{"compound": "Pb5Se4Te", "space_group": "No. 12", "system": "(100) slab, slab thickness = 6.3 Å", "method": "HSE06@PBE", "calculated smallest direct gap [eV]": 1.065}
{"compound": "Sn3Zn2Cd2GeO12", "space_group": "No. 146", "method": "PBE", "formation energy per atom [eV per atom]": -1.32}
{"compound": "alpha-HGaO2", "system": "(010) slab, slab thickness = 4.5 Å", "method": "revTPSS", "calculated band gap E_g [eV]": 3.01, "observed": "HGaO2 (α, Pnma): optical gap = 5.27 eV (direct allowed transition, sol-gel dip-coated film on quartz, UV-VIS absorption)"}
{"compound": "PtCu3", "space_group": "No. 221", "system": "(111) slab, slab thickness = 10.6 Å", "method": "PBE", "remark": "doubtful: it includes the strain energy of another functional's geometry", "surface energy per unit area [J m-2]": 1.32}
{"compound": "Hg2Cs2Sb2SeS5", "space_group": "No. 8", "method": "LDA", "remark": "doubtful: the cell and its end members may not have kept one structure", "mixing energy relative to CsHgSbSe3 and CsHgSbS3 in the Cmc21 structure [meV/atom]": 10.37}
{"compound": "IrMnSi", "space_group": "No. 62", "system": "(010) slab, slab thickness = 5.8 Å", "method": "PBE", "vacuum work function [eV]": 4.70}
{"compound": "PdTa2S3Se3", "space_group": "Cm", "system": "sheet, 1 layer", "method": "PBE+D3(BJ)", "mean nearest-neighbour distance [Å]": 2.449, "geometric thickness (center to center of the outermost atoms) [Å]": 3.799, "lattice parameter a [Å]": 3.298, "cell parameter along the b axis [Å]": 18.46}
{"compound": "HfZrSe4", "space_group": "P21/m", "system": "(010) surface, 7.9 Å film", "method": "HSE06@PBE", "calculated band gap E_g [eV]": 1.79}
{"compound": "1T-HfSe2", "system": "nanosheet, 4 monolayers", "method": "PBE+D3(BJ)", "electron affinity (EA) [eV]": 5.08}
{"compound": "Ge2Si3", "space_group": "No. 12", "system": "(100) slab, film thickness: 17.1 Å, termination: H", "method": "PBE", "slab thickness between the outermost non-H nuclei [Å]": 15.96, "minimum pair distance r_min (H atoms omitted) [Å]": 2.352}
{"compound": "1T-TiSe2", "space_group": "No. 164", "system": "As(Se), 1/18 substitution", "method": "PET-OMat-S (machine-learned potential)", "remark": "doubtful: it includes the strain energy of another functional's geometry", "ΔE_sub [eV]": 1.55}
{"compound": "AuCu3Sn4", "space_group": "P-3m1", "system": "(10-10) surface, 11.0 Å film", "method": "PBE", "mean nearest-neighbour distance [Å]": 2.627, "film thickness measured between the outermost atomic centers [Å]": 9.508, "minimum interatomic distance [Å]": 2.510}